According to MACE-MPA-0 (machine-learned potential), CoPtSi [F-43m] has an aggregate compressional wave velocity V_P of 4.891 km/s, a transverse elastic wave velocity in the polycrystal of 2.405 km/s and a θ_D from elastic constants of 334.0 K. According to BEEF-vdW, a neutral vacancy on the titanium sublattice (VTi) in monoclinic TiMnO4 [P2/c, No. 13] (vs. pure elements, 24 atoms/cell) (remark: not the ground state; doubtful: it includes the strain energy of another functional's geometry) has a formation enthalpy of 11.54 eV. According to DFT (PBEsol), rhombohedral BiGaO3 [R-3, No. 148] (remark: doubtful: it relaxed to a cell whose proportions differ from the given one's by over 8%) has a reciprocal of the direction-averaged inverse hole effective mass of 1.425 m_0, a G_VRH of 26.90 GPa, a Young's modulus (Voigt–Reuss–Hill average) of 66.18 GPa, a C11 of 176.6 GPa and a C12 of 69.02 GPa. According to r2SCAN meta-GGA, a neutral vacancy on the sulfur sublattice (VS) in hexagonal Zr3N2S [P63/mmc, No. 194] (vs. pure elements, 48 atoms/cell) has a formation enthalpy of 4.13 eV. At the r2SCAN meta-GGA level, the (101) facet of tetragonal Hf2IrCo2 [P4/mbm, No. 127] (9.1 Å slab) shows a calculated E_g of 0.00 eV. According to WC, cubic Mg2SiSe4 [Fd-3m, No. 227] (remark: doubtful: it includes the strain energy of another functional's geometry) has a formation energy from the elements of -0.79 eV per atom. At the HISS level, tetragonal Na3CoO2 [P42/mnm, No. 136] shows a maximum site-projected spin moment of 1.857 Bohr magnetons. According to WC, the (111) facet of cubic Ca6Mg2N [Fm-3m, No. 225] (5.9 Å slab) has an average DOS within approximately ±0.2 eV of the Fermi level of 1.051 states/eV per atom. At the HSE06 hybrid DFT level, a substitutional hydrogen impurity at the oxygen site (HO) (6-fold site) in T′-La2CuO4 [I4/mmm, No. 139] (substituted fraction x = 1/20) shows an average DOS within approximately ±0.4 eV of the Fermi level of 0.033 states/eV per atom. According to optB88-vdW, a neutral Al interstitial in In2GaAlP4 [Pc] (32-atom cell, from the pure elements) (remark: doubtful: it includes the strain energy of another functional's geometry) has a formation enthalpy of 2.81 eV. According to r2SCAN meta-GGA, the (010) facet of orthorhombic Sr2Au2Sb [Immm, No. 71] (9.9 Å slab) has a work function Φ of 3.59 eV. According to DFT (PBEsol), the (11-20) facet of rhombohedral AgCuF6 [R-3, No. 148] (5.2 Å slab) has an ionization potential of 9.01 eV. At the GAM level, a thin film exposing the (010) face of Ti3Ir2NiIn2Al (thickness t ≈ 13 Å (ordered-cell indices)) (remark: doubtful: the average over energy may be far from the value at the Fermi level itself, and can even change the other way) shows an average DOS within approximately ±0.2 eV of the Fermi level of 0.855 states/eV per atom. When TiCo (Pm-3m) is measured, the band gap is 0 eV (a metal, no gap). At the HSE06 hybrid DFT level, orthorhombic TiCo [Cmcm, No. 63] shows a calculated E_g of 0.00 eV. According to DFT (PBEsol), a thin film exposing the (001) face of Ir2In5 (about 11 Å thick, with lanthanum in place of the outermost indium) has a mean NN distance of 2.688 Å, a height difference Δz between the highest and lowest atoms of 10.06 Å and a distance from a substituent to the closest unsubstituted atom of the slab of 2.702 Å. At the r2SCAN meta-GGA level, the (100) facet of tetragonal Ba2LaRh [P4/nmm, No. 129] (8.2 Å slab) shows a mean NN distance of 3.088 Å, an extent of the slab's atomic coordinates along the surface normal of 6.957 Å and a shortest interatomic distance of 2.652 Å. At the PBEsol+DMFT level, orthorhombic Pt5Ni [Cmmm, No. 65] shows a maximum dynamically screened moment of a d shell in the paramagnetic state of 0.515 Bohr magnetons, a largest instantaneous d-shell moment m_inst of 1.075 Bohr magnetons and a quasiparticle mass renormalization of 1.410. At the HSE06 hybrid DFT level, the (010) surface of CdZn3Se2Te2 [Cm] (8.4 Å film) shows a calculated smallest valence-to-conduction band gap at the same k-point of 2.645 eV. At the PBEsol+D3(BJ) level, rhombohedral Cs2K2ZnBi2 [R-3m, No. 166] (remark: doubtful: it includes the strain energy of another functional's geometry) shows a formation energy from the elements of -0.32 eV per atom. At the DFT (PBEsol) level, the (100) surface of Y2Cr2CSi2 [C2/m] (12.8 Å film) shows an average DOS within approximately ±0.2 eV of the Fermi level of 0.650 states/eV per atom, a degree of spin polarisation around E_F of 4.44 % and a maximum site-projected spin moment of 2.251 Bohr magnetons. According to r2SCAN+rVV10, a neutral Sn-on-Mo antisite (site 2 of 2) in Mo2SnSe6 [Cm] (27-atom cell) (remark: doubtful: the cells may differ in a second way, such as a distortion that only some of them made, so their differences needn't come from the stated change) has an average DOS within approximately ±0.4 eV of the Fermi level of 0.242 states/eV per atom. According to MS-PBEl, a 2D form of monoclinic TaSn2Se6 [C2/m, No. 12] (1 monolayer) has an average DOS within approximately ±0.2 eV of the Fermi level of 0.178 states/eV per atom. At the SevenNet-0 (machine-learned potential) level, tetragonal BaY2O2 [I4/mmm, No. 139] (remark: doubtful: it relaxed to a cell whose proportions differ from the given one's by over 8%) shows a C44 of 6.18 GPa and a Voigt-Reuss-Hill Poisson ratio ν_VRH of 0.376. At the HSE06 hybrid DFT level, a substitutional silicon impurity at the cadmium site (SiCd) in stannite-type Cu2CdSnTe4 (substituted fraction x = 1/4) shows a calculated E_gap (HOMO-LUMO) of 0.000 eV. According to rVV10, a sheet of Hf3S4Se2 [P31m] (1 layer) has a cleavage energy E_cl of 0.37 J m⁻². According to DFT (PBEsol), a substitutional zinc impurity at the lithium site (Zn_{Li}) in orthorhombic LiVPO5 (substituted fraction x = 1/4) has a net μ_spin per cell of 5 Bohr magnetons and a maximum site-projected spin moment of 1.232 Bohr magnetons. At the r2SCAN+D3(BJ) level, a neutral vacancy on the nitrogen sublattice (VN) (site 3 of 4) in orthorhombic Zr5Ti3N4 [Pmm2, No. 25] (periodic cell with 36 atoms) shows an average DOS within approximately ±0.4 eV of the Fermi level of 0.567 states/eV per atom. According to DFT (PBEsol), the (100) facet of monoclinic Ba2CoB2O6 [C2/m, No. 12] (12.5 Å slab) (remark: not the ground state) has a surface energy of 0.66 J m⁻². According to MACE-MPA-0 (machine-learned potential), the neutral magnesium self-interstitial (Mg_{i}) in triclinic MgAuF5 [P-1, No. 2] (vs. pure elements, 28 atoms/cell) has a formation enthalpy of -5.56 eV. According to DFT-LDA, the neutral bromine self-interstitial (Br_{i}) in monoclinic Ca2HgBr6 [C2/m, No. 12] (vs. pure elements, 27 atoms/cell) (remark: doubtful: it includes the strain energy of another functional's geometry) has a formation enthalpy of 0.34 eV. At the vdW-DF3-opt1 level, the (001) facet of orthorhombic Bi2O2S [Pnnm, No. 58] (9.5 Å slab) shows a calculated smallest valence-to-conduction band gap at the same k-point of 0.492 eV. According to r2SCAN+D3(BJ), a neutral vacancy on the hafnium sublattice (VHf) (site 2 of 3) in trigonal Hf3Se2Te4 [P3m1, No. 156] (periodic cell with 36 atoms) has an average DOS within approximately ±0.4 eV of the Fermi level of 0.285 states/eV per atom.